Simulation summary

an adlayer of CH3 on Al-terminated Ni2Al3(10-11), 1.21 nm² cell by optB88-vdW//rev-vdW-DF2 (remark: not checked against measurements) => mean adsorption energy per adsorbate (negative if bound) (10.8 per nm²) -1.93 eV
iridium (100) surface with adsorbed CH₃, 1.19 nm² cell by rev-vdW-DF2 (remark: at best metastable in rev-vdW-DF2; a forced packing, past saturation) => mean adsorption energy per adsorbate (negative if bound) (13.4 per nm²) -1.26 eV
CH₃ adsorbed on Al/Ru-terminated RuAl(110), 1.01 nm² cell by RPBE//rev-vdW-DF2 (remark: not checked against measurements) => mean adsorption energy per adsorbate (negative if bound) (10.9 per nm²) -0.92 eV, mean adsorption energy per adsorbate (negative if bound) (11.8 per nm²) -0.74 eV